First-principles data

At the HSE06 + transition-state theory with r2SCAN prefactors level, interstitial H in amorphous In-Al-Zn oxide (In:Al:Zn = 3:1:2) (mean over samples) (remark: a learned potential made the glass; the activation energy is too high, to judge by measurements on In-Ga-Zn oxides) shows an Ea of defect diffusion in charge state +1, 100–400 °C of 1.26 eV.
According to HSE06 (relaxed in HSE06) + transition-state theory with r2SCAN prefactors, interstitial H in amorphous In-Ga-Zn oxide (In:Ga:Zn = 2:2:1) (168-atom sample no. 8) (remark: a learned potential made the glass; the activation energy is too high, to judge by measurements) has an Ea of defect diffusion in charge state +1, 100–400 °C of 1.01 eV and a log D0 (base 10, D0 in cm²/s) from the Arrhenius relation D = D0 exp(-Ea/kT), q = +1, 100 to 400 °C of -1.7.
According to HSE06 (relaxed in HSE06) + transition-state theory with r2SCAN prefactors, H at an interstitial site in low-density amorphous InGaZnO4, ρ = 4.75 g cm⁻³ (168-atom model no. 4) (remark: a learned potential made the glass; the activation energy is too high, to judge by measurements) has an Ea of defect diffusion in charge state +1, 100–400 °C of 1.05 eV and a log D0 (base 10, D0 in cm²/s) from the Arrhenius relation D = D0 exp(-Ea/kT), q = +1, 100 to 400 °C of -1.9.
According to HSE06 (relaxed in HSE06) + transition-state theory with r2SCAN prefactors, H at an interstitial site in amorphous In-Ga oxide (In:Ga = 2:1 at. ratio) (180-atom model no. 3) (remark: a learned potential made the glass; the activation energy is too high, to judge by measurements) has an Ea of defect diffusion in charge state +1, 100–400 °C of 1.28 eV and a log D0 (base 10, D0 in cm²/s) from the Arrhenius relation D = D0 exp(-Ea/kT), q = +1, 100 to 400 °C of -1.3.
At the HISS + transition-state theory with r2SCAN prefactors level, an O vacancy in amorphous In-Zn oxide (In:Zn = 1:2) (156-atom sample no. 5) (remark: a learned potential made the glass; not checked against measurements; corrected for the glass's own relaxation) shows an Ea of defect diffusion in charge state +2, 100–400 °C of 1.79 eV and a log D0 (base 10, D0 in cm²/s) from the Arrhenius relation D = D0 exp(-Ea/kT), q = +2, 100 to 400 °C of 0.6.